DFT results

Q: What does DFT (r2SCAN) give for intermetallic Pt₄MgGa₅ [Cm, #8] (ε = +2% along [001], all other strain components zero)?
A: The mean distance to the nearest neighbour is 2.564 Å, the shortest distance from Pt to its first shell of neighbours is 2.507 Å and the longest distance from Pt to its first shell of neighbours is 3.118 Å.

Task: estimate the DFT (PBEsol) result for intermetallic CePt₂Al₃ [P6/mmm, #191] (in the CeNi₂Al₃ lattice).
Answer: mean distance to the nearest neighbour 2.592 Å and mean distance from the Pt site to its 6 nearest neighbours 2.506 Å

Task: estimate the DFT (r2SCAN) result for the tantalum nitride TaN [P-62m, #189] (under +1.2% shear between [1-100] and [11-20]).
Answer: mean distance to the nearest neighbour 2.083 Å, shortest distance from N to its first shell of neighbours 2.039 Å and longest distance from N to its first shell of neighbours 2.172 Å

Task: estimate the hybrid DFT (HSE06) result for ordered RbTa₀.₅Nb₀.₅O₃ [Imm2, #44] (in the K₂TaNbO₆ lattice).
Answer: mean distance to the nearest neighbour 2.088 Å and mean distance from the Rb site to its 12 nearest neighbours 2.829 Å

Task: estimate the DFT (r2SCAN) result for Mo3Al2C [P4132] (+1.6% uniaxial strain along [111], other dimensions held).
Answer: mean distance to the nearest neighbour 2.292 Å and shortest distance from Al to its first shell of neighbours 2.559 Å

Task: estimate the DFT (PBEsol) result for the barium yttrium oxide Ba₇Y₃O₂ [Cmmm, #65] (in the Ba₇In₃O₂ lattice).
Answer: mean distance to the nearest neighbour 2.870 Å and mean distance from the Y site to its 12 nearest neighbours 3.773 Å

Q: What does HSE06+D3 give for Hf₃S₅Se [Cm, #8] (under +1.5% shear between [010] and [100])?
A: The mean distance to the nearest neighbour is 2.537 Å, the shortest distance from Hf to its first shell of neighbours is 2.518 Å and the longest distance from Hf to its first shell of neighbours is 2.661 Å.

Q: What does hybrid DFT (HSE06) give for GeCu2O4 [C2/c] (-1.5% biaxial strain in the (110) plane, other dimensions held)?
A: The mean distance to the nearest neighbour is 1.806 Å, the shortest distance from Cu to its first shell of neighbours is 1.924 Å and the longest distance from Cu to its first shell of neighbours is 1.939 Å.

Q: What does r2SCAN+D3(BJ) give for the zirconium molybdenum selenide ZrMoSe₄ [Cm, #8] (in the TiMoSe₄ lattice)?
A: The mean distance to the nearest neighbour is 2.553 Å and the mean distance from the Zr site to its 6 nearest neighbours is 2.639 Å.

Q: What does DFT (r2SCAN) give for intermetallic Pd₅In [C2/m, #12] (in the Pd₅Ag lattice)?
A: The mean distance to the nearest neighbour is 2.770 Å and the mean distance from the In site to its 12 nearest neighbours is 2.787 Å.

Q: What does DFT (r2SCAN) give for Mo₁₀Si₆C [P-31m, #162] (in the Nb₁₀Si₆C lattice)?
A: The mean distance to the nearest neighbour is 2.448 Å and the mean distance from the Mo site to its first shell of neighbours is 2.582 Å.

Task: estimate the hybrid DFT (HSE06) result for β-tridymite SiO2 [P63/mmc] (+2.4% shear strain between [1-100] and [0001]).
Answer: mean distance to the nearest neighbour 1.600 Å, shortest distance from Si to its first shell of neighbours 1.597 Å and longest distance from Si to its first shell of neighbours 1.606 Å

Task: estimate the DFT (r2SCAN) result for ordered H₃In₀.₅Ga₀.₅NF₃ [Cm, #8] (under biaxial strain of +2% in the (001) plane, other dimensions fixed).
Answer: mean distance to the nearest neighbour 1.475 Å, shortest distance from H to its first shell of neighbours 1.021 Å and longest distance from H to its first shell of neighbours 1.028 Å

Q: What does DFT (r2SCAN) give for TlPbCl3 [Pnma] (on the lattice of TlPbBr3)?
A: The mean distance to the nearest neighbour is 3.022 Å and the mean distance from the Cl site to its first shell of neighbours is 3.428 Å.

Q: What does HSE06+D3 give for bcc SF6 [Im-3m] (at 6 GPa)?
A: The mean distance to the nearest neighbour is 1.552 Å, the shortest distance from F to its first shell of neighbours is 1.552 Å and the longest distance from F to its first shell of neighbours is 1.552 Å.

Task: estimate the hybrid DFT (HSE06) result for Ag₂GeS₂Te [Cmc2₁, #36] (in the Ag₂SnS₂Te lattice).
Answer: mean distance to the nearest neighbour 2.428 Å and mean distance from the Ge site to its 2 nearest neighbours 2.210 Å

Q: What does hybrid DFT (HSE06) give for ZnGaF5 [Immm] (+3% uniaxial strain along [100], other dimensions held)?
A: The mean distance to the nearest neighbour is 1.892 Å, the shortest distance from F to its first shell of neighbours is 1.887 Å and the longest distance from F to its first shell of neighbours is 1.912 Å.

Task: estimate the DFT (r2SCAN) result for the titanium tungsten ruthenium silicide Ti₂WRu₃Si₃ [Amm2, #38] (in the Zr₂WRu₃Si₃ lattice).
Answer: mean distance to the nearest neighbour 2.533 Å and mean distance from the Ti site to its 11 nearest neighbours 2.848 Å

Q: What does DFT (PBEsol) give for intermetallic Fe₆PtPd [Fm-3m, #225] (ε = +1.5% along [001], all other strain components zero)?
A: The mean distance to the nearest neighbour is 2.595 Å, the shortest distance from Pd to its first shell of neighbours is 2.595 Å and the longest distance from Pd to its first shell of neighbours is 2.615 Å.

Task: estimate the DFT (r2SCAN) result for the zinc thallium aluminum chloride Zn₂TlAlCl₄ [Cm, #8] (in the Hg₂TlAlCl₄ lattice).
Answer: mean distance to the nearest neighbour 2.529 Å and mean distance from the Zn site to its 3 nearest neighbours 3.170 Å

Q: What does r2SCAN+rVV10 give for MnRuCl6 [C2/m] (on the lattice of MnRuBr6)?
A: The mean distance to the nearest neighbour is 2.365 Å and the mean distance from the Cl site to its 2 nearest neighbours is 2.502 Å.

Q: What does r2SCAN+D3(BJ) give for HfSTe [Aem2, #39] (under +4.5% shear between [001] and [010])?
A: The mean distance to the nearest neighbour is 2.635 Å, the shortest distance from Hf to its first shell of neighbours is 2.523 Å and the longest distance from Hf to its first shell of neighbours is 2.553 Å.

Task: estimate the DFT (r2SCAN) result for HfCo6Ge6 [P6/mmm] (+1.6% biaxial strain in the (10-10) plane, other dimensions held).
Answer: mean distance to the nearest neighbour 2.460 Å, shortest distance from Co to its first shell of neighbours 2.426 Å and longest distance from Co to its first shell of neighbours 2.638 Å

Task: estimate the DFT (PBEsol) result for PdAg [P21/m] (on the lattice of AuAg).
Answer: mean distance to the nearest neighbour 2.835 Å and mean distance from the Pd site to its 12 nearest neighbours 2.874 Å